When the reaction RhCl(CO)2* → Rh(CO)2* + Cl* on Rh(111) precovered with 5.0 C2H5 per nm² (1.01 nm² cell) is calculated with optB88-vdW//rev-vdW-DF2 (remark: the same calculation in rev-vdW-DF2 missed its lab check on clean surfaces' barriers; the layer rearranges into a higher form than its reference, and a lower one may exist), the activation energy from the adsorbed reactant is 0.16 eV.
When the reaction Ir(MeCp)(chd)* → Ir(chd)* + (MeCp)* on Ir(211) precovered with 5.5 H per nm² (1.82 nm² cell, chd: 1,3-cyclohexadiene) is calculated with RPBE//rev-vdW-DF2 (remark: an adsorbate's ring lies on the surface, and has nearly left its metal), the activation energy from the adsorbed reactant is 0.19 eV.
We ran r²SCAN+rVV10//rev-vdW-DF2 on the bond-breaking step HCOOH* → HCOO* + H* on oxygen-precovered molybdenum (110), 6.2 O nm⁻² (lateral cell area: 1.12 nm²) (remark: the same calculation in rev-vdW-DF2 missed its lab check on clean surfaces' barriers; the barrier may be too high, as the path starts above the reactants' lowest state) and found that its activation energy from the adsorbed reactant is 0.69 eV.
When the elementary step CH3OH* → CH3* + OH* over Ru(0001) in the presence of 2.9 preadsorbed PF3 species per nm² (lateral cell area: 1.02 nm²) is calculated with rev-vdW-DF2 (remark: this method missed its lab check on clean surfaces' barriers; the program warned about an electronic state), the activation energy from the adsorbed reactant is 1.69 eV, the ETS − E(separately adsorbed products) is 2.50 eV, the transition-state energy relative to the gas-phase reactant is 0.76 eV and the transition-state destabilisation relative to the clean surface, both energies referenced to the gas (positive = less stable) is -0.16 eV.